Computed values

Q: What does r2SCAN+rVV10 give for monoclinic C₁₇H₁₅NS [P2₁, monoclinic]?
A: The Bader partial charge averaged over C sites is 0.02 e, the Bader partial charge averaged over H sites is 0.05 e, the Bader partial charge averaged over N sites is -1.31 e and the Bader partial charge averaged over S sites is 0.29 e.

Q: What does r2SCAN+rVV10 give for Rb3Dy2YS6 [C2/m]?
A: The Bader partial charge averaged over Rb sites is 0.80 e, the Bader partial charge averaged over Dy sites is 1.97 e, the Bader partial charge averaged over Y sites is 2.04 e and the Bader partial charge averaged over S sites is -1.40 e.

Task: estimate the r2SCAN+rVV10 result for La6CoCl11 [P42/n].
Answer: Bader partial charge averaged over La sites 1.73 e, Bader partial charge averaged over Co sites -1.95 e and Bader partial charge averaged over Cl sites -0.77 e

Q: What does DFT (r2SCAN) give for monoclinic RuRh₂Pt₆ [C2/m, monoclinic]?
A: The Bader partial charge averaged over Ru sites is 0.54 e, the Bader partial charge averaged over Rh sites is 0.21 e and the Bader partial charge averaged over Pt sites is -0.16 e.

Q: What does r2SCAN+U give for monoclinic MgFeGa₄O₈ [Cm, monoclinic]?
A: The Bader partial charge averaged over Mg sites is 1.75 e, the Bader partial charge averaged over Fe sites is 1.45 e, the Bader partial charge averaged over Ga sites is 1.97 e and the Bader partial charge averaged over O sites is -1.39 e.

Q: What does DFT (r2SCAN) give for rhombohedral Cr₂GaC [R3̄m, rhombohedral]?
A: The Bader partial charge averaged over Cr sites is 1.03 e, the Bader partial charge averaged over Ga sites is -0.47 e and the Bader partial charge averaged over C sites is -1.59 e.

Q: What does DFT (r2SCAN) give for tetragonal Ba₂EuO₄ [I4/mmm, tetragonal]?
A: The Bader partial charge averaged over Ba sites is 1.55 e, the Bader partial charge averaged over Eu sites is 2.05 e and the Bader partial charge averaged over O sites is -1.29 e.

Q: What does r2SCAN+rVV10 give for monoclinic Sr₂Mg₂Sb₃ [C2/m, monoclinic]?
A: The Bader partial charge averaged over Sr sites is 1.42 e, the Bader partial charge averaged over Mg sites is 1.54 e and the Bader partial charge averaged over Sb sites is -1.97 e.

Task: estimate the DFT (r2SCAN) result for Sr2AmOsO6 [P21/c].
Answer: Bader partial charge averaged over Sr sites 1.62 e, Bader partial charge averaged over Am sites 2.08 e, Bader partial charge averaged over Os sites 2.26 e and Bader partial charge averaged over O sites -1.26 e

Task: estimate the DFT (r2SCAN) result for orthorhombic Sc₂Pt₄Al₃ [Cmce, orthorhombic].
Answer: Bader partial charge averaged over Sc sites 1.71 e, Bader partial charge averaged over Pt sites -2.36 e and Bader partial charge averaged over Al sites 2.00 e

Q: What does DFT (r2SCAN) give for tetragonal La₈Rh₅Au [I4̄, tetragonal]?
A: The Bader partial charge averaged over La sites is 1.25 e, the Bader partial charge averaged over Rh sites is -1.71 e and the Bader partial charge averaged over Au sites is -1.48 e.

Q: What does r2SCAN+rVV10 give for monoclinic ThICl₃ [C2/m, monoclinic]?
A: The Bader partial charge averaged over Th sites is 2.52 e, the Bader partial charge averaged over I sites is -0.58 e and the Bader partial charge averaged over Cl sites is -0.65 e.

Task: estimate the DFT (r2SCAN) result for orthorhombic Sc₅SbSe₄ [Immm, orthorhombic].
Answer: Bader partial charge averaged over Sc sites 1.58 e, Bader partial charge averaged over Sb sites -1.69 e and Bader partial charge averaged over Se sites -1.56 e

Task: estimate the DFT (r2SCAN) result for orthorhombic ZrTaN₃ [Pnma, orthorhombic].
Answer: Bader partial charge averaged over Zr sites 2.34 e, Bader partial charge averaged over Ta sites 2.60 e and Bader partial charge averaged over N sites -1.65 e

Q: What does DFT (r2SCAN) give for monoclinic PdPt₃Sb₂ [C2/m, monoclinic]?
A: The Bader partial charge averaged over Pd sites is -0.09 e, the Bader partial charge averaged over Pt sites is -0.52 e and the Bader partial charge averaged over Sb sites is 0.83 e.

Task: estimate the DFT (r2SCAN) result for orthorhombic Ca₃Mg₂In [Cmmm, orthorhombic].
Answer: Bader partial charge averaged over Ca sites 1.24 e, Bader partial charge averaged over Mg sites -0.91 e and Bader partial charge averaged over In sites -1.91 e